First-principles data

crystal & space group & case & theory & remark & result \\
\hline
cubic Fe$_4$CeAs$_{12}$ & Im$\bar{3}$ & neutral interstitial nitrogen atom, supercell of 34 atoms & optPBE-vdW & - & total spin moment per cell 0.983 μ_B; max. atomic spin moment m$_{s}$ 0.182 μ_B \\
1T-niobium(IV) sulfide & P$\bar{3}$m1 & - & PBEsol+DMFT & - & largest paramagnetic-state d-shell local moment at long times 0.140 μ_B; maximum equal-time d-shell moment 1.676 μ_B \\
SrCu$_{4}$As$_{2}$ & P4$_{2}$/mnm & neutral native As interstitial, 28 atoms per supercell, pure elements as reference & AM05 & doubtful: it includes the strain energy of another functional's geometry & defect formation energy 1.89 eV \\
GaTaO4 & C2/m & (110) surface, 7.2 Å film & HSE12s & - & computed minimum vertical band gap 5.728 eV \\
titanium(II) selenide (TiSe) & P$\bar{6}$m2 & (11$\bar{2}$0) slab, 10.1 Å thick film & DFT-HSE06 & - & work function φ 3.64 eV \\
Y$_{2}$ScN$_{3}$ (11$\bar{2}$0) & P$\bar{3}$m1 & 5.0 Å thick film & r²SCAN+SOC & doubtful: it includes the strain energy of another functional's geometry & surface energy 2.78 J/m2 \\
La$_{3}$GaO$_{6}$ & Cmc2$_{1}$ & S substituting for O (site 1 of 4), 1 of 24 replaced & MACE-MPA-0 (machine-learned potential) & - & substitution energy E$_{sub}$ 2.95 eV \\
beta-distrontium silicate & P2$_{1}$/c & Ru substituting for Sr (17-fold site), 1 of 8 replaced & TPSS & doubtful: the run may have ended in a false, metastable or unconverged electronic or spin state & total spin moment per cell 2 μ_B; max. atomic spin moment m$_{s}$ 1.625 μ_B \\
MnNiS4 & - & sheet & DFT-PBEsol & - & work function φ 5.76 eV \\
ordered Cs$_{0.5}$Rb$_{0.5}$S & Imm2 & - & MACE-MPA-0 (machine-learned potential) & - & cell volume per atom 41.2 A^3/atom \\
PdNiSn$_{4}$ & P4/mmm & - & DFT-HSE06 & - & density of states N(E) averaged over approximately E$_{F}$ ± 0.2 eV 0.338 states/eV per atom \\
AuAg$_{2}$In & P$\bar{3}$m1 & - & DFT-HSE06 & doubtful: it includes the strain energy of another functional's geometry & ΔE$_{f}$ 0.00 eV per atom \\
MgYAu$_{2}$ (110) & P4/mmm & 9.6 Å thick film & DFT-r2SCAN & - & work function φ 3.47 eV \\
Cs$_{2}$LiAgBrCl$_{3}$ & Pmm2 & - & MACE-MPA-0 (machine-learned potential) & - & ΔE$_{f}$ -1.63 eV per atom \\
Zn$_{3}$S$_{2}$Se & Pm & Cd substituting for Zn (site 4 of 6), 1 of 12 replaced & DFT-PBEsol & - & computed largest energy gap near the Fermi level 1.552 eV; computed energy separation between the highest filled and lowest empty states 1.552 eV \\
CuHgSI (010) & Pna2$_{1}$ & 8.3 Å thick film & HISS & doubtful: it includes the strain energy of another functional's geometry & surface energy 0.26 J/m2 \\